DFT results

Formula; Space group; Case; Functional; Remark; Result
intermetallic TiFePt2; -; film with its surfaces parallel to the (100) planes, t_film ≈ 8 Å, surface ∥ parent {110}_tet; DFT-PBEsol; doubtful; magnetic moment 0.55 μB/atom
hexagonal rubidium telluride (RbTe); P-62m; neutral vacancy on the rubidium sublattice (V(Rb)) (site 1 of 2), 36 atoms per supercell; hybrid DFT (HSE06); -; largest atomic spin magnetic moment 0.094 μB
HgZn5S4Se2; P1; neutral S vacancy (site 4 of 4), 24-atom cell, from the pure elements; DFT (LDA); doubtful: it includes the strain energy of another functional's geometry; E_form 2.64 eV
Cd3ZnSSe3; Amm2; -; Stillinger-Weber (force field); -; average volume per atom 25.6 Å^3/atom